Crystal  Symmetry  Case  Functional  Remark  Calculated direct band gap [eV]
MgIn2SiN4  I-42m  (001) plane strained biaxially by +0.8%  LAK  -  2.244
P4Te3S3  Cm  constrained to the As4Te3S3 lattice  r2SCAN-L  doubtful: a control may not isolate what it is meant to, or may not be quite as described  0.719